Calculated properties

In experiments on CuAu (phase not stated), the formation enthalpy is -4.46 kcal/mol, or -0.0967 eV/atom (298.15 K). At the r2SCAN level, CuAu (space group C2/m) shows a formation energy from the elements of -0.03 eV per atom.
At the r2SCAN level, Ba4Cu5Ag (space group R3m) shows a formation energy from the elements of -0.04 eV per atom.
According to r2SCAN, LaPd3Si (space group Imma) has a formation energy from the elements of -0.83 eV per atom.
According to r2SCAN+rVV10, SnTa2SeS4 (space group P2_1/c) has a formation energy from the elements of -1.02 eV per atom.
At the r2SCAN+rVV10 level, Zn11InTe8Se4 (space group P1) shows a formation energy from the elements of -0.57 eV per atom.
As measured, GaN (P63mc) has a formation enthalpy of -37.7 kcal/mol, or -0.817 eV/atom (standard heat of formation extracted from N2 equilibrium pressure curve, equilibrium N2 pressure). According to r2SCAN, GaN (space group P6_3/mmc) has a formation energy from the elements of -0.41 eV per atom.
According to r2SCAN, YHfGe (space group P4/nmm) has a formation energy from the elements of -0.75 eV per atom.
According to r2SCAN, ScNi4As2 (space group R-3m) has a formation energy from the elements of -0.52 eV per atom.
According to r2SCAN, AgInSn2Se2S4 (space group I4_1/amd) has a formation energy from the elements of -0.52 eV per atom.
At the r2SCANh level, PbLa3Mo6O24 (space group P1) shows a formation energy from the elements of -2.47 eV per atom.
At the HSEsol level, Ag4Mg8Ga3SbSe16 (space group P-4m2) shows a formation energy from the elements of -0.91 eV per atom.
At the r2SCAN+U+rVV10 level, kusachiite (Bi2CuO4) shows a formation energy from the elements of -1.25 eV per atom.
According to r2SCAN, In2Hf4N3 (space group R-3m) has a formation energy from the elements of -1.34 eV per atom.
According to r2SCAN+rVV10, Rb3Al11O18 (space group C2/m) has a formation energy from the elements of -3.12 eV per atom.
According to r2SCAN+rVV10, Zr2PTe2 (space group P-3m1) has a formation energy from the elements of -1.28 eV per atom.
At the r2SCAN level, PbLa2O4 (space group R-3m) shows a formation energy from the elements of -2.91 eV per atom.
At the r2SCAN level, La4Ni3O12 (space group C2/m) shows a formation energy from the elements of -2.46 eV per atom.
At the r2SCAN level, Mg2Pt3O6(OH)4 (space group R-3) shows a formation energy from the elements of -1.24 eV per atom.
According to r2SCAN+U, Ca4Ni4CrO3(PO4)(P2O7)3 (space group P1) has a formation energy from the elements of -2.52 eV per atom.
At the r2SCAN level, Sr2SnGeTe4 (space group R-3m) shows a formation energy from the elements of -1.01 eV per atom.
At the r2SCAN+U level, BiFeO3 (space group Pcca) shows a formation energy from the elements of -1.52 eV per atom.
According to r2SCAN, Au3InO6 (space group C2/m) has a formation energy from the elements of -0.38 eV per atom.
At the r2SCAN+rVV10 level, Nd11As12Se11 (space group Pm) shows a formation energy from the elements of -1.63 eV per atom.
According to r2SCAN, Zr8Os13Si3 (space group P-3m1) has a formation energy from the elements of -0.51 eV per atom.